r²SCAN+rVV10 run on OH-terminated amorphous SiO2 (4.1 OH nm⁻²), band of the antisymmetric Si-O stretch of O bonded to two Si (one mode per cell) at the reacting site after the step O-H* + SiMe3(OEt) → O-SiMe2(OEt)* + CH4, cell area 1.5 nm² (remark: such values missed their lab check in r2SCAN+rVV10; one small patch, and a learned potential made the glass; the product may have lower forms) finished: harmonic wavenumber = 1120 cm-1, harmonic wavenumber with D in place of H = 1124 cm-1